Calculated properties

compound  symmetry  theory  B_0 [GPa]
Mg3Ni2Si2  Immm  r²SCAN  73
Rb2NaBiSe4  I-42m  r²SCAN+rVV10  19